Crystal; System; Method; Remark; Result
amorphous-phase InGaZnO4; "In atom (with a share of the trapped electrons; neighbours O at 2.17, 2.28 and 2.34 Å; nearest metal In at 2.97 Å; 3.02 Å from the defect) at interstitial H (charge -1; as a hydroxyl; nearest metals Ga at 2.5 Å, Ga at 2.5 Å, Ga at 2.8 Å, Ga at 2.9 Å and In at 3.0 Å)"; LAK on r2SCAN geometries; "such values missed their lab check, which had only other elements; a learned potential made the glass; metals trap two of the electrons, and in HSE06 such forms are almost never as stable as charge +1; includes a lasting rearrangement of the glass"; "indium-115 quadrupolar coupling C_Q -353 MHz; electric field gradient asymmetry parameter 0.58"
amorphous In-Ga-Zn-O (In:Ga:Zn = 5:1:3); In atom (bonded to 6 O at 2.10 to 2.48 Å), sample 4, generated by quenching, no defect introduced; LAK on r2SCAN geometries; "such values missed their lab check, which had only other elements; a learned potential made the glass"; indium-115 quadrupolar coupling C_Q 150 MHz
dissociative ionization of gaseous RuH2(CO)2 into RuH(CO)2 + H⁺ + 2 e⁻ by electron impact; -; CCSD(T)//ωB97X-D3(BJ); not checked against measurements; thermochemical threshold at 0 K 16.63 eV
gas-phase dissociative electron attachment e⁻ + BMe2(OSiH3) → BMe2 + SiH3O⁻; -; r2SCAN-D4//ωB97X-D3(BJ); not checked against measurements; thermochemical threshold at 0 K 2.99 eV